We ran PBEsol on In2Ca (P6_3/mmc, No. 194) (r2SCAN structure) and found that its specific Sharvin conductance, (0001) plane is 0.0929 ×10¹⁵ S/m², its specific Sharvin conductance, (10-10) plane is 0.157 ×10¹⁵ S/m², its specific Sharvin conductance, (11-20) plane is 0.159 ×10¹⁵ S/m² and its specific Sharvin conductance, (10-11) plane is 0.147 ×10¹⁵ S/m².
When nickel monosilicide (Pmmn, No. 59) (with the a axis shorter than b) is calculated with PBEsol (remark: not checked against measurements), the specific Sharvin conductance, (001) plane is 0.619 ×10¹⁵ S/m², the specific Sharvin conductance, (100) plane is 0.534 ×10¹⁵ S/m², the specific Sharvin conductance, (010) plane is 0.507 ×10¹⁵ S/m², the specific Sharvin conductance, (110) plane is 0.523 ×10¹⁵ S/m², the specific Sharvin conductance, (101) plane is 0.596 ×10¹⁵ S/m² and the specific Sharvin conductance, (011) plane is 0.573 ×10¹⁵ S/m².
When PdY (Cmcm, No. 63) is calculated with HSE06 (remark: not checked against measurements), the specific Sharvin conductance, (001) plane is 0.738 ×10¹⁵ S/m², the specific Sharvin conductance, (100) plane is 0.546 ×10¹⁵ S/m², the specific Sharvin conductance, (010) plane is 0.393 ×10¹⁵ S/m², the specific Sharvin conductance, (110) plane is 0.550 ×10¹⁵ S/m², the specific Sharvin conductance, (101) plane is 0.676 ×10¹⁵ S/m² and the specific Sharvin conductance, (011) plane is 0.693 ×10¹⁵ S/m².
When AuCu3-type Pd3La (r2SCAN structure) is calculated with LAK, the specific Sharvin conductance, (001) plane is 0.354 ×10¹⁵ S/m², the specific Sharvin conductance, (110) plane is 0.394 ×10¹⁵ S/m² and the specific Sharvin conductance, (111) plane is 0.420 ×10¹⁵ S/m².
When RuNbP (Pnma, No. 62) (r2SCAN structure, axes b < a < c) is calculated with HSE06, the specific Sharvin conductance, (111) plane is 0.178 ×10¹⁵ S/m².
We ran HSE06 on SnNiLu (Pnma, No. 62) (r2SCAN structure, axes b < a < c) and found that its specific Sharvin conductance, (111) plane is 0.475 ×10¹⁵ S/m².
When La3Ru8B6 (Fmmm) (r2SCAN structure, axes a < b < c) is calculated with LAK, the specific Sharvin conductance, (001) plane is 0.382 ×10¹⁵ S/m², the specific Sharvin conductance, (100) plane is 0.560 ×10¹⁵ S/m², the specific Sharvin conductance, (010) plane is 0.382 ×10¹⁵ S/m², the specific Sharvin conductance, (110) plane is 0.536 ×10¹⁵ S/m², the specific Sharvin conductance, (101) plane is 0.553 ×10¹⁵ S/m² and the specific Sharvin conductance, (011) plane is 0.411 ×10¹⁵ S/m².
We ran PBEsol on InPd2La (P6_3/mmc, No. 194) (r2SCAN structure) and found that its specific Sharvin conductance, (0001) plane is 0.363 ×10¹⁵ S/m², its specific Sharvin conductance, (10-10) plane is 0.588 ×10¹⁵ S/m², its specific Sharvin conductance, (11-20) plane is 0.577 ×10¹⁵ S/m² and its specific Sharvin conductance, (10-11) plane is 0.563 ×10¹⁵ S/m².